When an isolated pair of neutral B and Ag atoms (lowest electronic state found) is calculated with scalar-relativistic r2SCAN, the energy of the HOMO with the atoms 0.9 Å apart is -4.34 eV, the energy of the HOMO with the atoms 1 Å apart is -4.44 eV, the energy of the HOMO with the atoms 1.1 Å apart is -4.54 eV, the energy of the HOMO with the atoms 1.2 Å apart is -4.63 eV, the energy of the HOMO with the atoms 1.3 Å apart is -4.71 eV and the energy of the HOMO with the atoms 1.4 Å apart is -4.78 eV. When cyclo[CH2CH2CH2CH2CHCH] in the adsorbed state on the silicon-terminated (10-11) facet of the hexagonal polymorph of MoSi2 is calculated with RPBE//rev-vdW-DF2 (remark: the same calculation in rev-vdW-DF2 missed its lab check), the surface binding energy of the adsorbate, Eb (negative if bound) is -0.51 eV and the formation energy relative to CH4(g) and H2(g) is 5.52 eV. We ran B3LYP-D4/C-PCM with no outer waters on the [Ru(NH2OH)2(OH)(H2O)3]2+ cation in aqueous media (octahedral, doublet, ligand bound by 2 amine N, protonated at O on N ×2; ligand, in any protonation state: hydroxylamine) and found that its shortest bond length from Ru to the ligand's amine N is 2.065 Å, its longest bond length from Ru to the ligand's amine N is 2.071 Å, its Ru–OOH distance is 1.931 Å, its minimum Ru–O(H2O) bond distance is 2.100 Å and its largest Ru–Ow bond distance is 2.144 Å. When atomic Br adsorbed on Si-terminated Mo5Si3(110) is calculated with optB88-vdW//rev-vdW-DF2 (remark: the same calculation in rev-vdW-DF2 missed its lab check on binding energies), the ΔG of adsorption at 200 °C and a pressure of 10 Pa, harmonic adsorbate model is -2.46 eV, the ΔG of adsorption at 300 °C and a pressure of 10 Pa, harmonic adsorbate model is -2.25 eV and the ΔG of adsorption at 400 °C and a pressure of 10 Pa, harmonic adsorbate model is -2.05 eV. When gaseous Ir(EtCp)(C2H4) (name: (ethylcyclopentadienyl)(ethylene)iridium) is calculated with ωB97X-D3(BJ), the Hirshfeld charge of the iridium atom is 0.14 e, the Hirshfeld charge on the EtCp ligand is 0.06 e and the sum of Hirshfeld atomic charges over the ethylene ligand is -0.20 e. We ran rev-vdW-DF2 on the reaction Ru(dmbd)(CO)3* → Ru(dmbd)(CO)2* + CO* on Ru(0001) precovered with 1.3 dmbd per nm² (1.59 nm² cell, dmbd: 2,3-dimethylbutadiene) and found that its stretched Ru-O bond length in the TS geometry (bond breaking) is 3.13 Å, its TS imaginary mode frequency with a frozen slab (absolute value) is 81 cm⁻¹, its net adsorbate charge at the transition state from Bader analysis is -1.26 e and its ΔZPE‡ (forward) is -0.05 eV. When a surface Cu atom (bonded to 9 Cu, and to Ga of the adsorbate; level with the adsorbate-free surface's top heavy atom; one of 3 alike) beside intact adsorbed GaMe on adsorbate-free Cu(111) (coverage 1.14 per nm²) is calculated with r2SCAN on r2SCAN+rVV10 geometries, the ground-state Bader charge of Cu is -0.11 e and the Bader charge on Cu in the core-hole state, including the charge of the hole is 0.39 e. We ran DFT-LDA on a rutile (001) TiO2/GeO2 SL (3 and 1 cation planes in turn, stress-free, space group Amm2, the ideal rutile cell's axes a ≤ b, single domain at 0 K and fixed strain) (remark: the same calculation in r2SCAN+rVV10 missed its lab check; the cell is polar, so this may be a frozen ferroelectric's response; undoped rutile TiO2 comes out much too soft) and found that its min. principal dielectric constant (static) is 48.1, its intermediate principal component of the diagonalized static dielectric tensor is 66.4 and its maximum static dielectric eigenvalue ε_max is 105. We ran HSE06 hybrid DFT on the nitrogen–hydrogen complex (N_{O}–H_{i}) in monoclinic hafnia (in its lowest form at each charge) (remark: not checked against measurements) and found that its (2+/0) charge transition level above the VBM is 1.59 eV, its pressure coefficient of the energy separation from the VBM up to the (+2/0) level is -5 meV/GPa and its pressure coefficient of the energy separation from the (+2/0) level up to the CBM is 6 meV/GPa. When the model's only Al atom bonded to five O and one N in the amorphous Al2O3 in a stack of amorphous Al2O3 on amorphous Si3N4 is calculated with PBEsol on HSE06 geometries (remark: atoms' shifts narrowly missed their lab check; one small model of the interface; the frozen core made Al's shifts 12% off in test molecules), the aluminum 2p core-level binding-energy shift (initial state) from the average over the amorphous Al2O3 interior is -0.37 eV. When the reaction CH2NH2* → CH2* + NH2* on Ni-terminated δ-Ni2Si(100) (axes b < a < c) is calculated with harmonic transition-state theory on r2SCAN+rVV10//rev-vdW-DF2 (remark: the same calculation in rev-vdW-DF2 missed its lab check on barriers), the log10 of the rate constant of the forward reaction in s⁻¹ at 200 °C is 1.4, the log10 of the rate constant of the forward reaction in s⁻¹ at 300 °C is 3.6, the log10 of the rate constant of the forward reaction in s⁻¹ at 400 °C is 5.1 and the log10(k_rev/s⁻¹) at 300 °C, per site at unit coverages is -0.2. We ran TASK on r2SCAN geometries on Si3Ge (P-4m2) with Al on 1.04% of the Si sites (3.8×10²⁰ cm⁻³) (ordered alloy, periodic array of neutral dopants, site beside 2 Si and 2 Ge, at the undoped r2SCAN lattice, site symmetry mm2, no spin-orbit coupling) (remark: the same calculation in HSE06 missed its lab check; another form is close in energy, and other methods may prefer it) and found that its optical m* for p-type carriers is 0.305 mₑ and its bare free-carrier plasmon energy is 1.31 eV. We ran one-shot HSE06 on r2SCAN+rVV10 orbitals and geometries on a free-standing (001) film of 4 cation layers cut from polar orthorhombic (Pca21) Hf0.5Zr0.5O2 (polar axis c, Hf and Zr in alternate planes, with 2 × (O replaced by 2 F) on each face per 26 Å² cell, faces named by its polarization as cut) (remark: not checked against measurements; the film left that phase as it relaxed, and what it became depends on the search) and found that its excess energy normalised to surface area, averaged over both sides, taking the crystal and free HF and H2O at 0 K as zero is -1.502 J/m2 and its ΔE vs. bulk m-phase (P21/c) and free HF and H2O at 0 K is -553.2 meV per cation. When an In atom (bonded to 7 O; 3.79 Å from the defect) at an O vacancy holding two H (charge 0; as two H on metals; the missing O was bonded to 4 In; nearest metals In at 2.1 Å, In at 2.2 Å, In at 2.6 Å, In at 2.6 Å and In at 3.5 Å) in amorphous ternary oxide containing indium and gallium in a mole ratio of 2 to 1 is calculated with r2SCAN meta-GGA (remark: not checked against measurements; a learned potential made the glass; with the core hole its sign may differ), the In 1s BE shift (initial state only) vs. mean In BE of the defect-free film is -0.09 eV and the initial-state In 1s core-level binding energy shift relative to the same atom in the defect-free structure is 0.23 eV. When the gas-phase ion-pair formation e⁻ + AsO2(OH) → AsO2⁺ + OH⁻ + e⁻ is calculated with PBE0-D3(BJ)//ωB97X-D3(BJ) (remark: not checked against measurements), the minimum energy thermochemically required for the reaction at 0 K is 12.19 eV. We ran PBEsol ΔSCF on r2SCAN+rVV10 geometries on a C atom (bonded to 3 H and N; one of 8 alike) of intact adsorbed Zr(NMe2)4 on bare amorphous InGaZnO4 (coverage 0.86 per nm²) (remark: not checked against measurements; one small patch, and a learned potential made the glass; partly dissociated, with a bond stretched by over 18%) and found that its C 1s core-electron binding energy shift (ΔCEBE) from C attached to 3 H and one N in gaseous Zr(N(CH3)2)4 is 0.21 eV. When zinc incorporated on the aluminum sublattice in aluminum antimonide in F-43m (charge -1, no free-carrier scattering, 1e20 defects/cm³) is calculated with PBEsol (partly with r2SCAN force constants) + T-matrix and Boltzmann transport (remark: the same calculation in r2SCAN missed its lab check on dopants that give free carriers; the defect's scattering is probably a little low), the suppression of the phonon thermal conductivity at 300 K is 25 % and the additional thermal resistivity at 300 K is 8.0 m K/kW. We ran DFT (PBEsol) on Ni on Ta's site in Ta in Im-3m (remark: this method missed its lab check) and found that its elastic dipole P, with Pij = P δij (positive for expansion of the host) is -8.9 eV. When w-AlN:Y with Y at 16.7% of cation sites ((0001) film at -3% biaxial strain, one quasi-random Al40Y8N48 cell) is calculated with r2SCAN+rVV10, the calculated density is 3.873 g cm⁻³, the ω_eff,⊥ of the polar phonons (⊥ c) is 624 cm⁻¹ and the effective frequency of polar phonons polarized along c is 563 cm⁻¹. We ran r2SCAN meta-GGA on a hafnium-site vacancy in hafnium orthosilicate in I41/amd (charge -2) (remark: such values missed their lab check) and found that its ΔEB(O 1s) w.r.t. perfect bulk (initial-state approx., 1 atom, 1.9 Å from defect center) is 1.56 eV, its mean O 1s BE shift vs. defect-free bulk in the initial-state approximation (2 atoms 2.2 Å from the defect centre, lower-valued of 2 groups at this distance) is -2.00 eV, its initial-state O 1s core-level binding energy shift relative to the pristine crystal for an atom 2.2 Å from the defect center (higher value of 2 inequivalent site types at that distance) is -1.77 eV, its ΔEB(O 1s) w.r.t. perfect bulk (initial-state approx., 1 atom, 2.3 Å from defect center) is 2.05 eV, its ΔEB(O 1s) w.r.t. perfect bulk (initial-state approx., 1 atom, 2.4 Å from defect center) is -1.38 eV and its ΔEB(O 1s) w.r.t. perfect bulk (initial-state approx., 1 atom, 2.5 Å from defect center) is -1.80 eV. We ran HSE06 (relaxed in HSE06) on a-In-Ga-Zn-O (In:Ga:Zn = 2:3:1) containing an O_i defect (remark: a learned potential made the glass; not checked against measurements, and a related check on crystals missed) and found that its standard deviation over sites of the effective correlation energy U is 0.34 eV. When gaseous Sn(dmamp) (name: (1-dimethylamino-2-methyl-2-propoxo)tin) is calculated with ωB97M-V//ωB97X-D3(BJ) (remark: not checked against measurements), the vertical IP is 5.47 eV, the ionization energy (adiabatic) is 5.32 eV, the adiabatic electron affinity (AEA) for forming the rearranged anion is 0.42 eV and the anion VDE (rearranged anion structure) is 1.06 eV. When the gas-phase oxidative addition of SiH4 to Ni(PF3)3 to form NiH(SiH3)(PF3)3 is calculated with transition-state theory with Eckart tunneling on PW6B95-D3(BJ)//ωB97X-D3(BJ) (remark: the same calculation in ωB97M-V missed its lab check on rates; part of the path wasn't followed, so the barrier may be higher; needs a change of spin, so may be far slower; may be far slower at low pressure; a path in another spin may be far faster), the log10 of the high-pressure-limit rate constant (cm³ molecule⁻¹ s⁻¹) for the triplet pathway at 100 °C is -36.8, the log10 of the high-pressure-limit rate constant (cm³ molecule⁻¹ s⁻¹) for the triplet pathway at 200 °C is -31.6, the log10 of the high-pressure-limit rate constant (cm³ molecule⁻¹ s⁻¹) for the triplet pathway at 300 °C is -28.2 and the log10 of the high-pressure-limit rate constant (cm³ molecule⁻¹ s⁻¹) for the triplet pathway at 400 °C is -25.8. When lacunar spinel GaTa4Se8 (r2SCAN structure) is calculated with r2SCAN meta-GGA, the resistivity–mean free path product, constant-λ approximation is 48.1 ×10⁻¹⁶ Ω m². When the Ge–H cleavage reaction of Ge(OH)3-H with HF2⁻ in water (3 further explicit waters, etchant at 1 mol/L, associative path) is calculated with ωB97M-V/SMD//B3LYP-D4 (remark: this method missed its lab check; the change with temperature is unreliable; ωB97M-V's barriers for Ge and SiGe are far above those from measured etch rates), the maximum Gibbs energy rise from the reactants or any minimum to a later transition state at 80 °C is 122.9 kJ mol⁻¹ and the log10(k_Eyring/s⁻¹) per bond at 80 °C with 1 mol/L etchant is -5.3. We ran rev-vdW-DF2 on hydrogen adatom on oxygen-precovered rhodium (111) (6.0 × 10¹⁴ O atoms/cm²) (1.01 nm² cell) (remark: this method missed its lab check on clean surfaces) and found that its reaction energy of formation from gaseous H2 is -0.31 eV and its ΔΔE_ads vs. clean surface (positive = weaker binding) is 0.21 eV. We ran HSE06 on r2SCAN geometries on an O atom (bonded to 1 Ga and 3 Zn; 3.69 Å from the defect) at an O vacancy (charge 0; the missing O was bonded to 1 In, 1 Ga and 1 Zn; nearest metals In at 1.9 Å, Zn at 2.0 Å, Ga at 2.0 Å, Zn at 3.2 Å and Zn at 3.3 Å) in amorphous In-Ga-Zn oxide (In:Ga:Zn = 1:1:4) (remark: such values missed their lab check; a learned potential made the glass; it may ionize in a larger cell; the sign means little, as η is near 1) and found that its oxygen-17 quadrupolar coupling C_Q is 2.39 MHz. When the Pt-Pt pair (Pt on Ni's site) in nickel monosilicide in Pnma (MnP type structure, 96-site supercell, 3.41 Å apart, on lattice sites 3.34 Å apart, sharing 2 host neighbours) is calculated with r2SCAN meta-GGA, the relaxation volume change ΔV_rel on pairing is 0.0 Å3, the maximum displacement d_max of the host atoms is 0.12 Å, the q_Bader(Pt) is -1.61 e, the nearest Pt–Si separation is 2.36 Å and the displacement of Pt from the ideal lattice site is 0.04 Å. When a surface Mo atom (bonded to 10 Mo, and to Cl of the adsorbate; level with the adsorbate-free surface's top heavy atom; one of 6 alike) beside the adsorbed product of the step MoCl5 → MoCl4* + Cl* on bare Mo(110) (coverage 0.89 per nm²) is calculated with PBEsol ΔSCF on r2SCAN+rVV10 geometries (remark: its lab check passed, but had no case like this; the product may have lower forms), the molybdenum 3d5/2 electron binding energy below the Fermi level after calibration against a single experimental peak is 227.71 eV and the Mo 3d5/2 binding energy shift relative to the substrate peak is -0.19 eV. When the gas-phase reaction NbO(OtBu)3 → NbO(OH)(OtBu)2 + Me2C=CH2 is calculated with r2SCAN-D4//PBE0-D3(BJ) (remark: not checked against measurements), the Δ‡H at 298 K (one step) is 197.8 kJ mol⁻¹. We ran PW6B95-D3(BJ)//ωB97X-D3(BJ) on the gas-phase reaction HCl + Si(CH3)(OSiH3)3 → CH4 + SiCl(OSiH3)3 (second reactant: a molecular model of a methyl; surface modeled: a low-k organosilicate) (remark: not checked against measurements) and found that its enthalpic barrier at 298 K from infinitely separated reactants along the singlet reaction path is 148.4 kJ mol⁻¹. We ran detailed balance with unit sticking on rev-vdW-DF2 on H2 on the Si-terminated IrSi(011) surface (axes b < a < c) (remark: this method missed its lab check on binding energies) and found that its log10 of the desorption rate constant in s⁻¹ at 200 °C is 11.8, its log10 of the desorption rate constant in s⁻¹ at 300 °C is 11.7 and its log10 of the desorption rate constant in s⁻¹ at 400 °C is 11.6.